Computed values

* Pd segregated at the Σ7 (321)[1̄11] symmetric tilt grain boundary in fcc Cu, substituting for Cu 0.5 Å from the boundary plane, one solute atom per 0.96 nm²: r²SCAN (remark: this method missed its lab check) segregation energy relative to a substitutional site in bulk Cu (negative = favorable segregation) -0.15 eV